Relaxed structures from a DFT study of Al(C2H5)3 adsorbed on Al-terminated Al3Ta(110) precovered with 5.0 C2H5 per nm²

They can include metastable forms and reference structures, such as a clean host or a free molecule. Learned potentials proposed many of the starting structures, and made any amorphous part.

A slab (Al67C20H50Ta18), relaxed in rev-vdW-DF2 with the first 48 atoms held:
155
Lattice="10.8783 0 0 -2.7196 12.8247 0 0 0 30" pbc="T T F"
Al 1.36 2.138 6
Al 4.079 2.138 6
Al 6.799 2.138 6
Al 9.518 2.138 6
Al -1.36 6.412 6
Al 1.36 6.412 6
Al 4.079 6.412 6
Al 6.799 6.412 6
Al -1.36 10.687 6
Al 1.36 10.687 6
Al 4.079 10.687 6
Al 6.799 10.687 6
Al 0 0 7.36
Ta 2.72 0 7.36
Al 5.439 0 7.36
Ta 8.159 0 7.36
Ta 0 4.275 7.36
Al 2.72 4.275 7.36
Ta 5.439 4.275 7.36
Al 8.159 4.275 7.36
Al 0 8.55 7.36
Ta 2.72 8.55 7.36
Al 5.439 8.55 7.36
Ta 8.159 8.55 7.36
Al 1.36 2.138 8.72
Al 4.079 2.138 8.72
Al 6.799 2.138 8.72
Al 9.518 2.138 8.72
Al -1.36 6.412 8.72
Al 1.36 6.412 8.72
Al 4.079 6.412 8.72
Al 6.799 6.412 8.72
Al -1.36 10.687 8.72
Al 1.36 10.687 8.72
Al 4.079 10.687 8.72
Al 6.799 10.687 8.72
Ta 0 0 10.079
Al 2.72 0 10.079
Ta 5.439 0 10.079
Al 8.159 0 10.079
Al 0 4.275 10.079
Ta 2.72 4.275 10.079
Al 5.439 4.275 10.079
Ta 8.159 4.275 10.079
Ta 0 8.55 10.079
Al 2.72 8.55 10.079
Ta 5.439 8.55 10.079
Al 8.159 8.55 10.079
Al 9.5 2.134 11.338
Al -1.357 6.41 11.363
Al 4.088 6.407 11.369
Al -1.339 10.685 11.364
Al 4.091 10.695 11.364
Al 1.328 2.123 11.473
Al 4.055 2.139 11.461
Al 6.789 2.149 11.478
Al 1.369 6.405 11.497
Al 6.799 6.418 11.49
Al 1.378 10.7 11.499
Al 6.808 10.682 11.484
Ta 8.154 0.006 12.732
Ta -0.054 4.264 12.746
Ta 5.398 4.283 12.728
Ta 8.225 8.549 12.742
Ta 2.786 8.558 12.741
Ta -0.027 12.818 12.726
Al 8.137 12.778 12.947
Al 5.42 0.073 13.05
Al 8.1 4.322 12.968
Al 5.516 8.544 13.024
Al 0.08 8.565 13.014
Al 2.667 4.215 13.06
Al 9.472 2.132 13.917
Al 4.102 6.392 13.946
Al 4.105 10.704 13.95
Al -1.333 6.421 13.952
Al -1.322 10.702 13.953
Al 1.277 2.064 14.28
Al 4.035 2.107 14.289
Al 6.784 2.254 14.301
Al 6.815 6.418 14.349
Al 6.837 10.646 14.34
Al 1.398 10.7 14.344
Al 1.385 6.455 14.353
H 10.488 1.013 16.005
C 0.537 1.607 16.142
C 3.945 2.249 16.321
C 7.354 2.366 16.252
H 8.285 2.964 16.314
H 2.996 4.222 16.349
H 8.257 0.377 16.374
C 6.956 6.337 16.361
C 1.377 6.598 16.369
C 6.826 10.573 16.362
C 1.337 10.858 16.359
H 4.755 4.271 16.54
H 1.245 0.884 16.588
H -0.357 3.554 16.612
H 6.651 5.315 16.645
H 0.509 7.237 16.616
H 2.899 8.158 16.561
H 5.171 9.162 16.641
H -0.825 11.141 16.625
H 1.588 11.911 16.589
H 3.087 1.661 16.678
H 4.839 1.754 16.732
H 9.095 5.949 16.651
H 8.663 7.675 16.694
H 7.611 9.854 16.652
H 4.678 10.868 16.721
H 7.148 11.557 16.749
H 6.603 2.974 16.783
C 3.854 3.692 16.795
H 1.141 5.604 16.787
H 6.18 7.013 16.766
H -0.296 9.447 16.769
H 2.141 10.241 16.792
C 7.549 1.011 16.933
H 3.519 6.524 16.851
H 6.605 0.444 16.992
C 8.317 6.667 16.978
C 2.643 7.181 17.002
C 5.487 10.162 16.983
C -0.008 10.489 16.992
C 0.266 2.777 17.089
H 1.198 3.267 17.402
H 3.715 3.791 17.895
H 7.933 1.112 17.964
H -0.257 2.454 18.006
H 8.303 6.622 18.081
H 2.538 7.323 18.091
H 5.529 10.13 18.086
H 0.001 10.596 18.09
H 3.95 0.264 18.812
H 6.5 4.764 18.861
H 6.096 2.217 19.093
H 1.489 5.008 19.138
H 1.996 1.825 19.319
H 7.888 3.921 19.571
C 6.825 4.171 19.732
C 3.468 0.292 19.803
H 3.832 5.764 19.843
H 0.034 12.278 19.84
C 5.947 2.925 19.93
C 2.794 1.649 20.064
Al 3.999 3.219 20.095
C 1.753 5.194 20.191
C 3.262 5.025 20.437
H 1.394 6.208 20.436
H 4.256 0.078 20.542
H 6.777 4.842 20.604
H 6.288 2.361 20.82
H 1.161 4.487 20.794
H 2.255 1.621 21.032
H 3.497 5.279 21.489

A slab (Al67C20H50Ta18), relaxed in rev-vdW-DF2 with the first 48 atoms held:
155
Lattice="10.8783 0 0 -2.7196 12.8247 0 0 0 30" pbc="T T F"
Al 1.36 2.138 6
Al 4.079 2.138 6
Al 6.799 2.138 6
Al 9.518 2.138 6
Al -1.36 6.412 6
Al 1.36 6.412 6
Al 4.079 6.412 6
Al 6.799 6.412 6
Al -1.36 10.687 6
Al 1.36 10.687 6
Al 4.079 10.687 6
Al 6.799 10.687 6
Al 0 0 7.36
Ta 2.72 0 7.36
Al 5.439 0 7.36
Ta 8.159 0 7.36
Ta 0 4.275 7.36
Al 2.72 4.275 7.36
Ta 5.439 4.275 7.36
Al 8.159 4.275 7.36
Al 0 8.55 7.36
Ta 2.72 8.55 7.36
Al 5.439 8.55 7.36
Ta 8.159 8.55 7.36
Al 1.36 2.138 8.72
Al 4.079 2.138 8.72
Al 6.799 2.138 8.72
Al 9.518 2.138 8.72
Al -1.36 6.412 8.72
Al 1.36 6.412 8.72
Al 4.079 6.412 8.72
Al 6.799 6.412 8.72
Al -1.36 10.687 8.72
Al 1.36 10.687 8.72
Al 4.079 10.687 8.72
Al 6.799 10.687 8.72
Ta 0 0 10.079
Al 2.72 0 10.079
Ta 5.439 0 10.079
Al 8.159 0 10.079
Al 0 4.275 10.079
Ta 2.72 4.275 10.079
Al 5.439 4.275 10.079
Ta 8.159 4.275 10.079
Ta 0 8.55 10.079
Al 2.72 8.55 10.079
Ta 5.439 8.55 10.079
Al 8.159 8.55 10.079
Al 4.061 10.684 11.335
Al 1.369 2.133 11.371
Al 6.802 2.136 11.364
Al 1.371 6.42 11.366
Al 6.82 6.41 11.365
Al 4.079 2.144 11.492
Al 9.528 2.13 11.499
Al -1.341 6.425 11.501
Al 4.088 6.407 11.485
Al -1.383 10.689 11.463
Al 1.351 10.699 11.476
Al 6.768 10.672 11.47
Ta 2.68 0.008 12.728
Ta 0.067 4.282 12.743
Ta 5.506 4.273 12.743
Ta 8.131 8.542 12.723
Ta 2.714 8.555 12.731
Ta 5.385 12.812 12.746
Al 5.418 8.503 12.947
Al 5.381 0.05 12.966
Al 2.797 4.266 13.027
Al 8.24 4.288 13.018
Al -0.021 8.619 13.044
Al 8.108 12.767 13.063
Al 4.031 10.683 13.908
Al 1.383 2.115 13.951
Al 6.827 2.144 13.953
Al 1.386 6.427 13.951
Al 6.838 6.426 13.954
Al 4.118 6.368 14.342
Al 6.723 10.623 14.27
Al -1.405 10.653 14.29
Al 1.344 10.8 14.291
Al 4.094 2.134 14.363
Al 9.543 2.176 14.36
Al -1.323 6.426 14.353
H 5.11 9.53 15.99
C 6.014 10.155 16.135
C 1.933 10.95 16.234
C -1.439 10.758 16.322
H 2.859 11.558 16.273
C 4.247 2.118 16.378
C 9.546 2.327 16.377
C 4.119 6.324 16.365
C -1.361 6.617 16.367
H 2.897 8.994 16.439
H -0.669 12.803 16.444
H 0.202 3.879 16.541
H 8.683 2.972 16.628
H 5.991 3.431 16.608
H 7.364 6.972 16.624
H -1.059 7.661 16.57
H 6.744 9.466 16.594
H 5.125 12.125 16.569
H -2.424 12.695 16.567
H 3.92 1.123 16.726
H 6.379 1.694 16.678
H 2.452 4.939 16.7
H 4.898 5.601 16.663
H 1.978 6.651 16.73
H 4.458 7.309 16.732
H -0.54 10.237 16.685
H 8.589 10.168 16.696
H 9.313 1.336 16.803
H 0.812 2.242 16.842
H 3.493 2.835 16.753
H -0.58 5.972 16.803
H 1.177 11.564 16.751
H 7.85 5.279 16.872
C -1.487 12.189 16.855
C 5.622 2.452 16.962
C -0.056 2.908 16.993
C 2.782 5.945 17.008
C 8.166 6.324 17.028
H 1.217 9.017 16.979
C 2.143 9.616 16.951
C 5.691 11.319 17.07
H 6.603 11.775 17.482
H 5.044 10.974 17.907
H 2.473 9.75 17.996
H -1.412 12.231 17.954
H 5.619 2.483 18.065
H -0.15 3.062 18.082
H 2.833 5.948 18.111
H 8.183 6.499 18.118
H 5.823 8.543 18.604
H 2.712 12.211 18.669
H 10.272 0.782 19.162
H 7.395 0.854 19.364
H 7.976 11.093 19.563
H 4.87 0.696 19.718
C 5.719 8.431 19.695
C 2.793 12.624 19.688
H 5.33 7.415 19.875
H 3.8 9.45 19.87
C 6.973 0.102 20.059
C 10.573 0.372 20.14
H 6.738 8.467 20.115
Al 5.493 11.383 20.126
H 0.785 0.519 20.227
C 4.818 9.526 20.293
C 7.435 11.725 20.294
H 2.344 11.883 20.367
H 10.099 1.007 20.904
H 7.012 0.597 21.049
H 7.768 11.343 21.278
H 4.682 9.336 21.377

A slab (Al67C20H50Ta18), relaxed in rev-vdW-DF2 with the first 48 atoms held:
155
Lattice="10.8783 0 0 -2.7196 12.8247 0 0 0 30" pbc="T T F"
Al 1.36 2.138 6
Al 4.079 2.138 6
Al 6.799 2.138 6
Al 9.518 2.138 6
Al -1.36 6.412 6
Al 1.36 6.412 6
Al 4.079 6.412 6
Al 6.799 6.412 6
Al -1.36 10.687 6
Al 1.36 10.687 6
Al 4.079 10.687 6
Al 6.799 10.687 6
Al 0 0 7.36
Ta 2.72 0 7.36
Al 5.439 0 7.36
Ta 8.159 0 7.36
Ta 0 4.275 7.36
Al 2.72 4.275 7.36
Ta 5.439 4.275 7.36
Al 8.159 4.275 7.36
Al 0 8.55 7.36
Ta 2.72 8.55 7.36
Al 5.439 8.55 7.36
Ta 8.159 8.55 7.36
Al 1.36 2.138 8.72
Al 4.079 2.138 8.72
Al 6.799 2.138 8.72
Al 9.518 2.138 8.72
Al -1.36 6.412 8.72
Al 1.36 6.412 8.72
Al 4.079 6.412 8.72
Al 6.799 6.412 8.72
Al -1.36 10.687 8.72
Al 1.36 10.687 8.72
Al 4.079 10.687 8.72
Al 6.799 10.687 8.72
Ta 0 0 10.079
Al 2.72 0 10.079
Ta 5.439 0 10.079
Al 8.159 0 10.079
Al 0 4.275 10.079
Ta 2.72 4.275 10.079
Al 5.439 4.275 10.079
Ta 8.159 4.275 10.079
Ta 0 8.55 10.079
Al 2.72 8.55 10.079
Ta 5.439 8.55 10.079
Al 8.159 8.55 10.079
Al 4.077 10.69 11.335
Al 1.369 2.148 11.419
Al 4.065 2.155 11.406
Al 6.808 6.397 11.379
Al 9.508 6.397 11.396
Al -1.352 10.695 11.411
Al 1.365 10.702 11.426
Al 6.773 2.123 11.482
Al 9.537 2.109 11.479
Al 1.346 6.43 11.47
Al 4.098 6.424 11.464
Al 6.788 10.678 11.457
Ta -0.009 4.283 12.728
Ta 5.434 4.284 12.742
Ta 2.746 8.56 12.711
Ta 8.165 8.579 12.707
Ta 5.419 12.798 12.727
Ta 0.009 12.795 12.849
Al 5.47 8.521 12.946
Al 5.435 0.047 12.996
Al 8.155 4.11 13.003
Al 2.705 4.479 12.994
Al 0.003 8.529 12.988
Al 8.143 12.805 13.023
Al 4.074 10.689 13.879
Al 6.868 6.357 14.009
Al 9.476 6.354 14.019
Al 4.013 2.236 14.05
Al 1.403 2.253 14.064
Al -1.376 10.639 14.12
Al 1.444 10.594 14.11
Al 6.742 2.123 14.341
Al 9.566 2.14 14.308
Al 4.138 6.449 14.304
Al 6.71 10.683 14.283
Al 1.346 6.532 14.381
C 2.543 2.584 15.805
C 8.203 6.326 15.792
H 1.725 9.306 15.857
H 8.442 10.54 15.89
Al 0.158 12.014 15.875
H 5.705 0.7 16.121
H 0.073 0.933 16.108
H 3.54 2.185 16.106
H 2.914 4.697 16.131
H 7.233 6.799 16.072
H 8.89 7.126 16.133
H 5.37 7.704 16.058
H 5.326 9.589 16.101
H 9.271 0.51 16.173
C 9.942 1.383 16.174
H 1.912 1.777 16.229
H 7.693 4.266 16.221
C 4.566 6.968 16.227
H 0.038 7.727 16.154
C 6.288 10.115 16.223
H 3.702 10.972 16.166
C 6.456 1.5 16.271
C 0.696 6.847 16.309
C 1.604 10.332 16.257
H 1.241 4.196 16.416
H 9.403 4.627 16.419
C -1.556 10.951 16.423
C 2.289 3.886 16.535
H 0.011 5.999 16.478
H 6.997 9.3 16.47
H 7.37 0.961 16.564
C 8.395 5.036 16.573
H 3.729 7.58 16.593
H -2.001 11.907 16.766
H 5.667 5.178 16.852
C 2.915 10.756 16.912
H 0.853 10.161 17.041
H 5.114 3.008 17.154
H 5.396 11.85 17.223
C 5.03 5.965 17.283
H -1.01 9.015 17.301
C 6.006 2.416 17.41
C 6.146 11.069 17.412
C 9.814 2.147 17.49
H 2.818 11.678 17.498
H 4.008 0.813 17.617
H 8.806 2.556 17.627
H -0.359 2.99 17.555
H 2.506 3.803 17.615
C 1.466 7.064 17.617
H 2.071 7.981 17.607
C -1.372 10.004 17.619
H 3.319 9.972 17.574
C 3.225 0.046 17.683
H 6.781 3.14 17.693
H 8.242 5.169 17.658
H 7.081 11.588 17.66
H 4.189 5.452 17.766
H 2.14 6.229 17.846
H 1.58 1.464 18.114
H 5.608 6.454 18.089
H 8.552 9.847 18.149
H 0.974 12.045 18.247
H 5.767 1.843 18.324
H 5.822 10.527 18.319
H 10.017 1.491 18.355
H -0.657 10.395 18.359
C 2.07 0.579 18.542
H 0.767 7.156 18.468
H -1.436 12.65 18.704
H 2.431 0.876 19.541

A slab (Al67C20H50Ta18), relaxed in rev-vdW-DF2 with the first 48 atoms held:
155
Lattice="10.8783 0 0 -2.7196 12.8247 0 0 0 30" pbc="T T F"
Al 1.36 2.138 6
Al 4.079 2.138 6
Al 6.799 2.138 6
Al 9.518 2.138 6
Al -1.36 6.412 6
Al 1.36 6.412 6
Al 4.079 6.412 6
Al 6.799 6.412 6
Al -1.36 10.687 6
Al 1.36 10.687 6
Al 4.079 10.687 6
Al 6.799 10.687 6
Al 0 0 7.36
Ta 2.72 0 7.36
Al 5.439 0 7.36
Ta 8.159 0 7.36
Ta 0 4.275 7.36
Al 2.72 4.275 7.36
Ta 5.439 4.275 7.36
Al 8.159 4.275 7.36
Al 0 8.55 7.36
Ta 2.72 8.55 7.36
Al 5.439 8.55 7.36
Ta 8.159 8.55 7.36
Al 1.36 2.138 8.72
Al 4.079 2.138 8.72
Al 6.799 2.138 8.72
Al 9.518 2.138 8.72
Al -1.36 6.412 8.72
Al 1.36 6.412 8.72
Al 4.079 6.412 8.72
Al 6.799 6.412 8.72
Al -1.36 10.687 8.72
Al 1.36 10.687 8.72
Al 4.079 10.687 8.72
Al 6.799 10.687 8.72
Ta 0 0 10.079
Al 2.72 0 10.079
Ta 5.439 0 10.079
Al 8.159 0 10.079
Al 0 4.275 10.079
Ta 2.72 4.275 10.079
Al 5.439 4.275 10.079
Ta 8.159 4.275 10.079
Ta 0 8.55 10.079
Al 2.72 8.55 10.079
Ta 5.439 8.55 10.079
Al 8.159 8.55 10.079
Al 9.501 2.134 11.34
Al -1.357 6.41 11.357
Al 4.088 6.408 11.372
Al -1.337 10.686 11.365
Al 4.09 10.697 11.365
Al 1.329 2.122 11.474
Al 4.056 2.14 11.464
Al 6.79 2.149 11.48
Al 1.368 6.406 11.497
Al 6.799 6.417 11.485
Al 1.38 10.702 11.501
Al 6.808 10.682 11.483
Ta 8.154 0.007 12.734
Ta -0.052 4.262 12.746
Ta 5.4 4.284 12.729
Ta 8.225 8.547 12.743
Ta 2.786 8.559 12.742
Ta -0.026 12.817 12.725
Al 8.138 12.779 12.946
Al 8.102 4.32 12.965
Al 5.514 8.547 13.022
Al 0.082 8.57 13.015
Al 5.42 0.078 13.05
Al 2.669 4.217 13.063
Al 9.476 2.132 13.92
Al -1.326 6.423 13.937
Al 4.103 6.394 13.951
Al -1.322 10.703 13.955
Al 4.105 10.705 13.95
Al 1.282 2.069 14.282
Al 4.038 2.116 14.296
Al 6.79 2.255 14.312
Al 6.815 6.428 14.331
Al 6.833 10.65 14.337
Al 1.388 6.454 14.352
Al 1.397 10.704 14.351
H 10.499 0.972 15.979
C 0.552 1.555 16.134
C 3.956 2.226 16.329
C 7.359 2.411 16.264
H 8.284 3.019 16.311
C 6.981 6.282 16.338
H 9.098 5.67 16.42
C 1.355 6.595 16.367
C 6.839 10.531 16.355
C 1.38 10.891 16.366
H 8.313 0.451 16.49
H 1.261 0.811 16.538
H 2.951 4.162 16.493
H 4.71 4.269 16.534
H 6.537 5.307 16.596
H 0.483 7.233 16.604
H 2.873 8.158 16.573
H 5.143 9.163 16.614
H 7.608 9.78 16.609
H 1.625 11.951 16.567
H 3.111 1.615 16.679
H 4.859 1.728 16.715
H -0.313 3.492 16.697
H -0.783 11.133 16.671
H 6.596 3.024 16.773
H 1.119 5.6 16.783
H 6.334 7.052 16.796
H 8.818 7.388 16.826
H 2.202 10.292 16.789
H 4.711 10.88 16.767
H 7.196 11.492 16.768
C 3.856 3.654 16.862
C 8.393 6.374 16.906
H 3.489 6.522 16.874
H -0.208 9.463 16.876
H 6.636 0.491 17.038
C 7.565 1.083 16.996
C 2.613 7.181 17.012
C 5.5 10.138 16.986
C 0.059 10.52 17.047
C 0.295 2.681 17.137
H 1.234 3.138 17.481
H 7.903 1.233 18.037
H -0.241 2.318 18.031
H 3.828 3.691 17.966
H 8.414 6.076 17.976
H 2.493 7.327 18.1
H 5.564 10.06 18.086
H 0.091 10.673 18.139
H 8.634 9.333 18.795
H 6.393 4.733 18.899
H 0.542 4.901 19.112
H 0.096 7.422 19.192
H 6.724 7.761 19.469
H 8.745 3.946 19.577
C 8.195 9.337 19.806
H 7.469 10.167 19.834
C 6.636 4.393 19.918
H 6.319 3.338 19.989
C 0.771 5.511 20
H 1.848 5.748 19.959
Al 8.813 6.443 20.121
C -0.113 6.768 20.061
C 8.128 4.584 20.24
C 7.564 7.979 20.156
H -1.868 9.597 20.5
H 5.996 4.971 20.603
H 0.616 4.863 20.876
H 0.167 7.385 20.937
H 7.092 8.032 21.155
H 8.342 4.205 21.258

A slab (Al67C20H50Ta18), relaxed in rev-vdW-DF2 with the first 48 atoms held:
155
Lattice="10.8783 0 0 -2.7196 12.8247 0 0 0 30" pbc="T T F"
Al 1.36 2.138 6
Al 4.079 2.138 6
Al 6.799 2.138 6
Al 9.518 2.138 6
Al -1.36 6.412 6
Al 1.36 6.412 6
Al 4.079 6.412 6
Al 6.799 6.412 6
Al -1.36 10.687 6
Al 1.36 10.687 6
Al 4.079 10.687 6
Al 6.799 10.687 6
Al 0 0 7.36
Ta 2.72 0 7.36
Al 5.439 0 7.36
Ta 8.159 0 7.36
Ta 0 4.275 7.36
Al 2.72 4.275 7.36
Ta 5.439 4.275 7.36
Al 8.159 4.275 7.36
Al 0 8.55 7.36
Ta 2.72 8.55 7.36
Al 5.439 8.55 7.36
Ta 8.159 8.55 7.36
Al 1.36 2.138 8.72
Al 4.079 2.138 8.72
Al 6.799 2.138 8.72
Al 9.518 2.138 8.72
Al -1.36 6.412 8.72
Al 1.36 6.412 8.72
Al 4.079 6.412 8.72
Al 6.799 6.412 8.72
Al -1.36 10.687 8.72
Al 1.36 10.687 8.72
Al 4.079 10.687 8.72
Al 6.799 10.687 8.72
Ta 0 0 10.079
Al 2.72 0 10.079
Ta 5.439 0 10.079
Al 8.159 0 10.079
Al 0 4.275 10.079
Ta 2.72 4.275 10.079
Al 5.439 4.275 10.079
Ta 8.159 4.275 10.079
Ta 0 8.55 10.079
Al 2.72 8.55 10.079
Ta 5.439 8.55 10.079
Al 8.159 8.55 10.079
Al -1.353 6.413 11.322
Al 4.083 10.68 11.34
Al 4.068 2.142 11.357
Al -1.351 10.706 11.423
Al 1.371 10.708 11.43
Al 1.366 2.149 11.473
Al 6.771 2.126 11.46
Al 9.513 2.116 11.472
Al 1.349 6.433 11.474
Al 4.079 6.413 11.451
Al 6.825 6.392 11.479
Al 6.794 10.668 11.461
Ta -0.036 4.292 12.732
Ta 5.406 4.281 12.719
Ta 2.746 8.562 12.701
Ta 8.197 8.566 12.718
Ta 5.417 12.787 12.722
Al 0.026 8.595 12.932
Ta 0.023 12.816 12.872
Al 5.454 0.013 12.981
Al 8.123 4.196 13.039
Al 2.679 4.411 13.016
Al 5.479 8.435 12.979
Al 8.139 12.823 13.018
Al 4.071 2.183 13.941
Al 9.504 6.411 13.862
Al 4.087 10.667 13.892
Al 1.455 10.597 14.131
Al 1.368 2.248 14.219
Al 6.75 2.154 14.223
Al -1.386 10.671 14.159
Al 9.495 2.106 14.296
Al 6.843 6.333 14.329
Al 4.078 6.419 14.275
Al 1.326 6.571 14.343
Al 6.712 10.613 14.269
H 1.351 9.204 15.831
H -0.276 7.806 15.877
H 8.318 10.874 15.927
Al 0.174 12.097 15.863
H 9.071 0.383 15.981
H 5.437 9.268 16.024
H -0.126 0.785 16.088
C 9.748 1.238 16.145
C 1.869 2.644 16.13
C 0.33 6.915 16.136
C 6.248 2.059 16.184
H -0.385 6.073 16.171
H 8.266 7.281 16.238
C 6.328 9.905 16.173
C 1.496 10.227 16.229
H 3.676 10.566 16.23
H 2.966 2.666 16.273
H 8.762 4.636 16.321
H 1.746 4.793 16.276
C 7.523 6.466 16.268
C 4.066 6.554 16.304
H 7.143 9.179 16.329
H 2.919 12.817 16.312
H 5.241 2.484 16.355
C -1.588 11.053 16.426
H 0.191 3.991 16.474
H 4.737 7.405 16.515
H 7.351 0.244 16.608
H 3.073 6.893 16.626
H 1.541 1.758 16.691
H 6.93 2.774 16.669
C 1.263 3.905 16.708
H 5.393 4.851 16.651
C 6.36 0.674 16.785
H 6.685 6.873 16.859
C 2.858 10.29 16.918
H -1.847 12.024 16.897
C 8.117 5.247 16.979
H 0.728 10.253 17.012
H 3.716 4.543 17.083
C 4.497 5.314 17.086
H -1.302 8.98 17.069
H 7.329 4.583 17.356
H 3.143 9.318 17.352
C 6.132 10.758 17.427
H 5.241 11.39 17.364
H 3.784 1.127 17.474
C 9.532 1.826 17.539
C -1.472 9.972 17.509
C 3.32 0.145 17.64
H 8.559 2.323 17.642
C 0.853 7.102 17.569
H 6.977 11.436 17.617
H 1.495 7.987 17.673
H 2.877 11.035 17.724
H 10.299 2.561 17.809
H 1.382 3.969 17.806
H 8.732 5.54 17.849
H 6.172 0.654 17.873
H 1.427 6.234 17.919
H 4.721 5.545 18.143
H 8.489 9.912 18.114
H 1.401 12.349 18.073
H -0.648 10.16 18.213
H 9.565 1.03 18.306
H 0.009 7.234 18.27
H 6.011 10.123 18.323
H 1.34 0.854 18.358
C 2.219 0.287 18.704
H -0.868 12.138 19.06
H 2.6 0.823 19.589

A slab (Al67C20H50Ta18), relaxed in rev-vdW-DF2 with the first 48 atoms held:
155
Lattice="10.8783 0 0 -2.7196 12.8247 0 0 0 35" pbc="T T F"
Al 1.36 2.138 6
Al 4.079 2.138 6
Al 6.799 2.138 6
Al 9.518 2.138 6
Al -1.36 6.412 6
Al 1.36 6.412 6
Al 4.079 6.412 6
Al 6.799 6.412 6
Al -1.36 10.687 6
Al 1.36 10.687 6
Al 4.079 10.687 6
Al 6.799 10.687 6
Al 0 0 7.36
Ta 2.72 0 7.36
Al 5.439 0 7.36
Ta 8.159 0 7.36
Ta 0 4.275 7.36
Al 2.72 4.275 7.36
Ta 5.439 4.275 7.36
Al 8.159 4.275 7.36
Al 0 8.55 7.36
Ta 2.72 8.55 7.36
Al 5.439 8.55 7.36
Ta 8.159 8.55 7.36
Al 1.36 2.138 8.72
Al 4.079 2.138 8.72
Al 6.799 2.138 8.72
Al 9.518 2.138 8.72
Al -1.36 6.412 8.72
Al 1.36 6.412 8.72
Al 4.079 6.412 8.72
Al 6.799 6.412 8.72
Al -1.36 10.687 8.72
Al 1.36 10.687 8.72
Al 4.079 10.687 8.72
Al 6.799 10.687 8.72
Ta 0 0 10.079
Al 2.72 0 10.079
Ta 5.439 0 10.079
Al 8.159 0 10.079
Al 0 4.275 10.079
Ta 2.72 4.275 10.079
Al 5.439 4.275 10.079
Ta 8.159 4.275 10.079
Ta 0 8.55 10.079
Al 2.72 8.55 10.079
Ta 5.439 8.55 10.079
Al 8.159 8.55 10.079
Al 1.365 2.144 11.38
Al 4.068 2.159 11.425
Al -1.35 6.405 11.421
Al 1.36 6.424 11.378
Al -1.37 10.687 11.375
Al 1.364 10.695 11.396
Al 4.078 10.686 11.38
Al 6.784 2.139 11.499
Al 9.511 2.119 11.487
Al 4.092 6.427 11.486
Al 6.817 6.4 11.471
Al 6.785 10.67 11.495
Ta 0.026 4.239 12.749
Ta 8.188 8.543 12.718
Ta 2.699 8.56 12.745
Ta -0.015 12.795 12.731
Ta 5.407 12.793 12.729
Ta 5.429 4.291 12.756
Al -0.002 8.574 12.869
Al 5.414 0.069 12.997
Al 2.734 4.358 12.975
Al 5.461 8.497 13.009
Al 8.129 12.795 12.989
Al 8.168 4.168 13.124
Al 1.42 2.16 14.03
Al 1.303 6.45 14.031
Al -1.36 10.641 13.986
Al 1.354 10.686 14.026
Al 4.061 10.713 13.976
Al 4.034 2.212 14.116
Al -1.301 6.451 14.105
Al 9.558 2.022 14.348
Al 6.858 6.373 14.276
Al 6.785 10.674 14.35
Al 6.755 2.062 14.364
Al 4.04 6.447 14.368
C -0.126 6.93 15.83
C 2.861 2.284 15.906
H 0.849 7.46 15.871
H -0.133 0.644 16.145
H 1.838 1.878 16.1
H -0.797 7.779 16.065
H 2.538 4.418 16.207
H 4.955 7.81 16.236
H 3.463 1.448 16.32
C 9.925 1.382 16.257
C 7.348 6.356 16.26
C 4.196 7.013 16.325
H 2.531 12.715 16.285
C 6.469 1.718 16.366
H 8.356 6.749 16.447
C 6.745 10.498 16.369
H 9.041 0.767 16.496
H 7.835 4.247 16.516
H 4.263 12.417 16.474
H 2.526 8.407 16.575
H 6.028 9.686 16.593
H 5.66 2.382 16.713
C 3.053 3.575 16.696
H 4.115 3.85 16.746
H 0.659 5.118 16.746
H 6.689 7.123 16.7
H 8.543 9.291 16.691
C 6.167 0.274 16.768
H 6.149 4.627 16.836
H 6.295 11.42 16.773
H 7.371 2.071 16.892
H -1.082 5.269 16.903
C -0.149 5.844 16.907
H 4.668 6.198 16.895
H -2.072 11.036 16.895
C 7.172 5.011 16.953
C 3.025 7.587 17.12
C 8.08 10.22 17.065
H 0.215 2.985 17.196
C 10.233 2.335 17.411
H 2.276 6.82 17.364
H 9.384 3 17.63
H 2.672 3.498 17.729
H 6.029 0.165 17.859
H -0.023 6.27 17.917
H 7.39 5.057 18.036
H 3.368 8.009 18.081
H 7.974 10.112 18.159
H 10.462 1.786 18.342
H 1.03 8.139 19.842
H -0.069 10.291 20.633
H 1.663 10.387 20.785
C 0.893 8.356 20.914
H -0.008 7.814 21.241
C 0.779 9.862 21.2
H 1.743 7.902 21.446
H 3.571 0.427 21.591
H 1.844 0.073 21.676
C 2.706 0.413 22.271
H 2.505 1.458 22.56
Al 0.622 10.431 23.088
C 0.233 12.327 23.485
H 1.068 12.725 24.092
H -0.634 12.367 24.172
H 0.165 8.305 24.414
H 1.87 8.662 24.422
C 0.88 9.137 24.558
C 0.757 9.696 25.985
H -0.239 10.13 26.167
H 1.488 10.497 26.172
H 0.919 8.924 26.755
